Task: estimate the AM05 result for pyrite-type ruthenia.
Answer: DOS near E_F (about ±0.4 eV) 0.555 states/eV per atom

Task: estimate the DFT (r2SCAN) result for a neutral Mn antisite on the As site (MnAs) (next to 6 Ti) in MnTi3C2As2 (P3m1) (32-atom simulation cell).
Answer: DOS near E_F (about ±0.4 eV) 0.436 states/eV per atom, spin polarization near E_F -9.28 %, net spin magnetic moment per cell 11.98 Bohr magnetons and maximum atom-resolved spin moment 4.005 Bohr magnetons

Q: What does HSE03 give for the (110) surface of Nb5Se4 (I4/m) (13.9 Å film)?
A: The workfunction is 3.75 eV.

Task: estimate the DFT (LDA) result for a sheet of Co3NiO8 (R-3m) (2 layers).
Answer: DOS near E_F (about ±0.2 eV) 0.723 states/eV per atom, spin polarization near E_F -54.18 % and maximum atom-resolved spin moment 0.666 Bohr magnetons

Task: estimate the DFT (PBEsol) result for Pd at the Cu position (PdCu) (site 1 of 2) in YbCu2 (P6_3/mmc) (1 in every 24 substituted) (remark: doubtful: the average over energy may be far from the value at the Fermi level itself, and can even change the other way).
Answer: DOS near E_F (about ±0.4 eV) 2.856 states/eV per atom

Q: What does PET-OMat-S (machine-learned potential) give for the (10-10) face of Na3As-type trisodium phosphide (t_film = 12.8 Å)?
A: The surface energy σ is 0.71 J m-2.

Q: What does DFT (r2SCAN) give for Pt2NiCu5 (R3m)?
A: The net magnetic moment μ is 0.12 Bohr magnetons per atom.

Task: estimate the DFT (r2SCAN) result for La8Ir3PdAu4 (R-3m).
Answer: DOS near E_F (about ±0.4 eV) 0.562 states/eV per atom

Task: estimate the DFT (PBEsol) result for the (010) face of Zr2AlSi2 (C2/c) (t_film = 10.4 Å).
Answer: workfunction 3.85 eV

Q: What does PET-MAD-S 1.6 (machine-learned potential) give for Au4Mg2SiGeS6Se2 (Cm)?
A: The bulk modulus is 42 GPa.

Task: estimate the hybrid DFT (HSE06) result for In2AlPSb2 (I-4m2).
Answer: computed largest eigenvalue gap in the neighborhood of the Fermi level 0.869 eV and computed energy of the lowest unoccupied state relative to the highest occupied state 0.869 eV

Q: What does DFT (r2SCAN) give for NiBi4 (P4/nbm) (remark: doubtful; without LO-TO splitting)?
A: The highest optical phonon frequency at Γ is 118 cm⁻¹.

Q: What does DFT (r2SCAN) give for Ti at the Ta position (TiTa) in K4Ta3BiO12 (Im-3m) (1 in every 6 substituted)?
A: The energy of substitution is 2.56 eV.

Task: estimate the DFT (r2SCAN) result for the (11-20) face of RhAl3S6 (R-3) (t_film = 12.0 Å).
Answer: surface energy σ 0.70 J m-2

Q: What does hybrid DFT (HSE06) give for the (110) face of Tl2GeF6 (thallium hexafluorogermanate) (Fm-3m) (t_film = 6.0 Å)?
A: The computed electronic band gap is 6.15 eV.

Q: What does DFT (r2SCAN) give for Zn2Pt19Ag15 (Cm) (dopants on mutually distant sites)?
A: The DOS near E_F (about ±0.4 eV) is 0.665 states/eV per atom.

Q: What does hybrid DFT (HSE06) give for V2MoSi (P4_2/mmc)?
A: The ΔH_f is -0.54 eV per atom.

Task: estimate the hybrid DFT (HSE06) result for Bi at the Si position (BiSi) in monoclinic lanthanum monosilicate (1 in every 4 substituted).
Answer: cell parameter a 9.413 Å, lattice parameter b 7.802 Å, cell parameter along the c axis 6.992 Å, mean distance between the dopant and its 4 nearest neighbours 2.069 Å and volumetric strain based on volume per atom 3.807 %

Task: estimate the DFT (LDA) result for the (001) surface of PuPt (Cmcm) (8.5 Å film).
Answer: DOS near E_F (about ±0.2 eV) 4.468 states/eV per atom, spin polarization near E_F 87.83 % and maximum atom-resolved spin moment 4.979 Bohr magnetons

Q: What does HISS give for the (010) face of LiFeAl2O6 (C2/m) (t_film = 16.8 Å) (remark: not the ground state)?
A: The maximum atom-resolved spin moment is 2.963 Bohr magnetons.

Task: estimate the DFT (LDA) result for a 2D sheet of Mo2SSeTe2 (Cm) (layer count 4) (remark: doubtful).
Answer: EA 4.64 eV

Q: What does hybrid DFT (HSE06) give for CsK2At3 (P-3m1)?
A: The cell volume per atom is 53.7 Å³/atom.

Q: What does r²SCAN+SOC give for Ir2Zn2Ga (P4/mbm)?
A: The DOS near E_F (about ±0.4 eV) is 0.285 states/eV per atom.

Task: estimate the mBEEF result for the (11-20) face of RbPbTlBr6 (P312) (t_film = 7.5 Å) (remark: doubtful: it includes the strain energy of another functional's geometry).
Answer: surface energy σ 0.06 J m-2